At the HSE level, Yb2(CN2)3 in R-3c shows a calculated bandgap energy of 3.31 eV.
According to r²SCAN+rVV10, for the best-conducting or the mean polarisation, tetragonal Ti$_{2}$Ni$_{2}$Sn in P4$_{2}$/mnm, #136 (remark: above a zero of ε1 at 0.24 eV that is too damped to count) has a lowest plasmon energy for the most conductive or the average polarisation of 16.36 eV.
According to r²SCAN, hexagonal SrGa(BO$_{3}$)F$_{2}$ in P-62c, #190 has an atomic volume of 11.3 Å^3/atom.
According to Boltzmann equation in r²SCAN+U, ZrWO4 in P2/c (temperature: 300) has an average frequency-normalised phonon broadening at 300 K from r2SCAN+U Boltzmann transport calculations of 1.40 % and an off-diagonal share of the phonon thermal conductivity at 300 K in an r2SCAN+U BTE calculation of 3.00 %.
According to DD-RSH-CAM, orthorhombic MgSc$_{2}$O$_{4}$ in Imma, #74 has a calculated bandgap energy of 7.83 eV.
According to r²SCAN, Na5Ca2 in I4/mmm has an atomic volume of 39.3 Å^3/atom.
According to r²SCAN, monoclinic HfSnSi$_{4}$O$_{12}$ in C2/c, #15 has a net magnetic moment μ of 0.00 Bohr magnetons per atom.
According to r²SCAN, rhombohedral Ta$_{2}$Mo$_{2}$O$_{11}$ in R-3m, #166 has a r2SCAN high-frequency relative permittivity of 4.20.
According to r²SCAN+U, the (-111) surface of triclinic BaCuO$_{2}$(O$_{2}$) in P-1, #2 has a surface formation energy of 0.41 J m⁻².
According to HSE, orthorhombic Sr$_{2}$Nb$_{2}$O$_{7}$ in Cmc2$_{1}$, #36 (carriers: electrons) has a smallest direct gap between the first and second conduction bands near the band edge (HSE06, no spin-orbit coupling, up to 5 eV) of 0.11 eV.
At the r²SCAN level, orthorhombic LuPdGa in Pnma, #62 shows a density of 10.44 g/cm^3, a decomposition energy (negative if stable) of -51 meV atom⁻¹, a crystal binding energy relative to isolated atoms of 4.67 eV per atom and an electronic density of states at the Fermi level N(E$_{F}$) of 0.50 per eV per atom.
According to r²SCAN, Cu6Zn3Sn3Se4S8 in Cm has a calculated bandgap energy of 0.19 eV.